Simulation summary

Mo(110) (bare) versus a-HfO2 with 6.7 F nm⁻², initial uptake of Mo(CO)6 with no inhibitor, precursor pressure of 10 Pa by transition-state theory on r2SCAN+rVV10 (no better than guessing on published processes) (remark: this method missed its lab check on sticking probabilities; first steps on ideal surfaces, not a film's selectivity; one patch of a glass that a learned potential made; the slab has a lower form; this approach missed its lab check on selectivity; uptake on Mo(110) may be too high) → log10 of the uptake rate on Mo(110) over that on fluorinated HfO2 (150 °C) 10.7, log10 of the uptake rate on Mo(110) over that on fluorinated HfO2 (250 °C) 9.6, log10 of the uptake rate on Mo(110) over that on fluorinated HfO2 (350 °C) 8.8